DFT results

| formula | case | method | remark | Ge 3d5/2 XPS binding energy referred to the vacuum level of the surface before adsorption and calibrated to a single measured peak [eV] | Ge 3d5/2 core-level shift with respect to the substrate line [eV] | Ge 3d5/2 initial-state shift vs. the substrate line [eV] | Ge 3d5/2 final-state shift vs. the substrate line [eV] |
|---|---|---|---|---|---|---|---|
| bare (100)-oriented germanium surface with asymmetric dimers in a primitive (2×2) pattern | surface Ge atom (bonded to 3 Ge, and to Hf of the adsorbate; 0.3 Å below the adsorbate-free surface's top heavy atom) beside the adsorbed product of the step Hf(NMe2)4 → Hf(NMe2)3* + NMe2*, θ = 0.78 nm⁻² | r2SCAN ΔSCF on r2SCAN+rVV10 geometries | its lab check passed, but had no case like this; a 3p hole stands in for the 3d one; the product may have lower forms | 33.45 | -0.35 | -0.33 | -0.02 |